{"formula": "the reaction Ir(acac)3* → Ir(acac)2* + acac* on Ir(111) precovered with 3.7 NH per nm²", "case": "1.61 nm² cell, acac: acetylacetonate", "xc": "RPBE//rev-vdW-DF2", "remark": "the layer has a lower arrangement that the search missed; the search may have missed a lower arrangement of the layer; the reactant is unbound in this method, so this means little", "energy barrier for the surface reaction from the adsorbed initial state [eV]": 1.86}
{"formula": "the reaction SiI2N(CH3)2* → N(CH3)2* + SiI2* on Si-terminated HfSi(210) (axes b < c < a)", "xc": "r2SCAN+rVV10//rev-vdW-DF2", "remark": "the same calculation in rev-vdW-DF2 missed its lab check; only an estimate, as no saddle converged", "energy barrier for the surface reaction from the adsorbed initial state [eV]": 0.39}
{"formula": "reaction MoCp(CO)2(NO)* → MoCp(CO)(NO)* + CO* on Mo(321) precovered with 10.8 NH per nm²", "case": "periodic surface cell of 1.67 square nanometres", "xc": "rev-vdW-DF2", "remark": "this method missed its lab check on clean surfaces' barriers; the surface itself rearranges; an adsorbed state may be short-lived; it may split as it lands; the saddle has no imaginary mode on a rigid slab; an earlier saddle may be higher; the top lies below the separated reactants or products", "energy barrier for the surface reaction from the adsorbed initial state [eV]": -0.10}
{"formula": "the reaction Al(Me-amd)(CH3)* → Al(Me-amd)* + CH3* on Al/Cu-terminated θ-CuAl2(101)", "case": "Me-amd: N,N'-dimethylacetamidinate", "xc": "r2SCAN+rVV10//rev-vdW-DF2", "remark": "the same calculation in rev-vdW-DF2 missed its lab check", "energy barrier for the surface reaction from the adsorbed initial state [eV]": 0.65}
{"formula": "elementary step CH₃OH* → CH₂OH* + H* on Cl-covered Rh(211) with 5.6 preadsorbed Cl atoms per nm²", "case": "periodic surface cell of 1.07 square nanometres", "xc": "r2SCAN+rVV10//rev-vdW-DF2", "remark": "the same calculation in rev-vdW-DF2 missed its lab check on clean surfaces' barriers; the barrier may be too high, as the path starts above the reactants' lowest state; the slab's lower magnetic state isn't used", "energy barrier for the surface reaction from the adsorbed initial state [eV]": 0.81, "Ea of the reverse step, with the products adsorbed apart as the reference [eV]": 0.62, "coverage-induced shift of the transition-state energy from its clean-surface value, both relative to the gas phase [eV]": 0.44}
{"formula": "reaction Hf(CH3O)(MeCp)2(CH3)(NH)* → Hf(CH3O)(MeCp)2(CH3)* + NH* on Hf/N-terminated HfN(100)", "xc": "optB88-vdW//rev-vdW-DF2", "remark": "the same calculation in rev-vdW-DF2 missed its lab check", "energy barrier for the surface reaction from the adsorbed initial state [eV]": 1.69}
{"formula": "the reaction Ru(tmm)(CO)3* → Ru(CO)3* + tmm* on Ru(10-15) precovered with 8.9 O per nm²", "case": "1.69 nm² cell, tmm: trimethylenemethane", "xc": "RPBE//rev-vdW-DF2", "remark": "the layer rearranges into a higher form than its reference, and a lower one may exist; an adsorbed state may be short-lived; the layer has a lower arrangement that the search missed; the search may have missed a lower arrangement of the layer", "energy barrier for the surface reaction from the adsorbed initial state [eV]": 0.95}
{"formula": "reaction CNH2* → NH2* + C* on Al/Cu-terminated η2-CuAl(001) (axes b < c < a)", "xc": "RPBE//rev-vdW-DF2", "energy barrier for the surface reaction from the adsorbed initial state [eV]": 0.75}
{"formula": "decomposition of chemisorbed or physisorbed CH₂C(O)CHCC to surface-bound CHC(O)CHCC and H on Al/Ru-terminated RuAl(110)", "xc": "RPBE//rev-vdW-DF2", "energy barrier for the surface reaction from the adsorbed initial state [eV]": 0.85}
{"formula": "the reaction CH3CHCH* → CH2CHCH* + H* on Al-terminated NiAl(100)", "xc": "optB88-vdW//rev-vdW-DF2", "remark": "the same calculation in rev-vdW-DF2 missed its lab check", "energy barrier for the surface reaction from the adsorbed initial state [eV]": 1.02}
{"formula": "reaction Ti(CH3)2Cp2* → Ti(CH3)Cp2* + CH3* on Si-terminated C54-TiSi2(111) precovered with 7.7 CH3 per nm²", "case": "periodic surface cell of 1.82 square nanometres", "xc": "r2SCAN+rVV10//rev-vdW-DF2", "remark": "the same calculation in rev-vdW-DF2 missed its lab check on clean surfaces' barriers; the surface itself rearranges", "energy barrier for the surface reaction from the adsorbed initial state [eV]": 1.14, "TS energy vs. gas-phase reactant [eV]": 0.52, "coverage-induced shift of the transition-state energy from its clean-surface value, both relative to the gas phase [eV]": 1.14}
{"formula": "SiBrI₂* → SiBrI* + I* on the Si-terminated Mo₅Si₃(110) surface", "xc": "r2SCAN+rVV10//rev-vdW-DF2", "remark": "the same calculation in rev-vdW-DF2 missed its lab check; the saddle is mainly another motion than the bond's breaking; further bonds break past the saddle", "energy barrier for the surface reaction from the adsorbed initial state [eV]": 0.16}
{"formula": "Co(CO)₃(NO)* → Co(CO)₂(NO)* + CO* step on Si-terminated CoSi₂(111) already holding 5.4 CH₃* per nm²", "case": "periodic surface cell of 1.12 square nanometres", "xc": "rev-vdW-DF2", "remark": "this method missed its lab check on clean surfaces' barriers; the surface itself rearranges", "energy barrier for the surface reaction from the adsorbed initial state [eV]": 0.75}
{"formula": "reaction Al(C2H5)2(EtCp)* → Al(C2H5)(EtCp)* + C2H5* on Al/Ir-terminated IrAl(110)", "xc": "r2SCAN+rVV10//rev-vdW-DF2", "remark": "the same calculation in rev-vdW-DF2 missed its lab check; an adsorbate's ring lies on the surface, and has nearly left its metal", "energy barrier for the surface reaction from the adsorbed initial state [eV]": 0.49}
{"formula": "reaction Si₂Cl₆* → 2 SiCl₃* on Si-terminated NbSi₂(10-12) precovered with 3.9 Si per nm²", "case": "periodic surface cell of 1.53 square nanometres", "xc": "rev-vdW-DF2", "remark": "this method missed its lab check on clean surfaces' barriers; the search may have missed a lower arrangement of the layer; DFT didn't follow the whole path", "energy barrier for the surface reaction from the adsorbed initial state [eV]": 0.39, "TS energy vs. gas-phase reactant [eV]": -0.23}
{"formula": "CH₃CH(CH₃)NH₂* → CH₃CH(CH₃)NH* + H* on the Al-terminated Ni₂Al₃(10-11) surface", "xc": "r2SCAN+rVV10//rev-vdW-DF2", "remark": "the same calculation in rev-vdW-DF2 missed its lab check", "energy barrier for the surface reaction from the adsorbed initial state [eV]": 0.93, "TS energy vs. gas-phase reactant [eV]": -0.52}
{"formula": "dissociation of adsorbed SiHN(CH₃)₂ into adsorbed SiN(CH₃)₂ and H on Mo/Si-terminated tetragonal MoSi₂(110)", "xc": "optB88-vdW//rev-vdW-DF2", "remark": "the same calculation in rev-vdW-DF2 missed its lab check", "energy barrier for the surface reaction from the adsorbed initial state [eV]": 0.15}
{"formula": "the reaction Mo(NH)(CO)4* → Mo(NH)(CO)3* + CO* on Mo/N-terminated β-Mo2N(001)", "xc": "r2SCAN+rVV10//rev-vdW-DF2", "remark": "the same calculation in rev-vdW-DF2 missed its lab check; an earlier saddle may be higher", "energy barrier for the surface reaction from the adsorbed initial state [eV]": 0.02}